{"compound": "NbLi₃O₄", "space_group": "C2", "method": "HSE", "calculated direct band gap [eV]": 4.56}
{"compound": "MoO₃·H₂O", "space_group": "C2", "method": "r²SCAN+rVV10", "calculated direct band gap [eV]": 2.17}
{"compound": "thortveitite-type Mg₂As₂O₇", "method": "HSE", "calculated direct band gap [eV]": 5.56}
{"compound": "GeSb₂O₆", "space_group": "P312", "system": "treated as non-magnetic", "method": "r²SCAN+rVV10", "calculated direct band gap [eV]": 2.52}